Formula	Symmetry	Case	Theory	Remark	Result	measured
Ga2SeS	R3m	+2.25% shear deformation between [1-100] and [0001]	r2SCAN+D3(BJ)	-	hole effective mass (harmonic mean over directions) 0.393 m_e; strain energy Es 0.407 meV/atom; shear stress component 0.250 GPa	-
TiZrBa2O6	Fm-3m	+1.5% strain along [110], no Poisson relaxation	GGA-PBEsol	doubtful	hole effective mass (harmonic mean over directions) 1.201 m_e	-
AlScLa2O6	R-3	-2% isotropic strain within the (0001) plane	GGA-PBEsol	doubtful	hole effective mass (harmonic mean over directions) 1.642 m_e	-
InNaF4	R-3m	-	DFT-LDA	doubtful	hole effective mass (harmonic mean over directions) 3.216 m_e	-
calcium cyanamide (CaCN2)	R-3m	+1.5% shear deformation between [0001] and [1-100]	PW91	-	hole effective mass (harmonic mean over directions) 0.889 m_e	-
In2O3	C2/m	+2% biaxial strain in the (100) plane, other dimensions held	r2SCAN+D4	doubtful	hole effective mass (harmonic mean over directions) 2.253 m_e	-
Zr2Pb3O7	I4/mmm	at 12 GPa	r2SCAN meta-GGA	-	hole effective mass (harmonic mean over directions) 0.516 m_e	-
SnHf2S3Se3	-	freestanding sheet	GGA-PBE	-	hole effective mass (harmonic mean over directions) 0.240 m_e	-
ScAlO3	C2/c	-	GGA-PBE	-	hole effective mass (harmonic mean over directions) 0.937 m_e	-
Ge5HfN8	I-4	-	GLLB-SC	-	hole effective mass (harmonic mean over directions) 1.149 m_e	-
Ge2SeTe	-	freestanding sheet	MS2	-	hole effective mass (harmonic mean over directions) 0.115 m_e	-
cubic TaBiBa2O6	-	+3% strain along [111], no Poisson relaxation	GGA-PBE	-	hole effective mass (harmonic mean over directions) 0.392 m_e; strain energy Es 7.147 meV/atom; uniaxial normal stress (compression negative) 4.228 GPa	-
BaB2S4	Cc	-1.2% biaxial strain in the (100) plane	PBEsol+D3	-	hole effective mass (harmonic mean over directions) 1.205 m_e; strain energy Es 1.584 meV/atom; average in-plane stress (tensile positive) -1.092 GPa	-
GeSi3O8	C2	-1% isotropic strain within the (001) plane	r2SCAN meta-GGA	-	hole effective mass (harmonic mean over directions) 2.429 m_e	-
Zn3Se2Te	Imm2	-	GGA-PBE	-	hole effective mass (harmonic mean over directions) 0.201 m_e	-
cubic gallium(III) arsenide	-	-1.6% isotropic strain within the (001) plane	GLLB-SC	-	hole effective mass (harmonic mean over directions) 0.080 m_e	unstrained GaAs (F-43m): hole mass 0.45 m_e (300 K)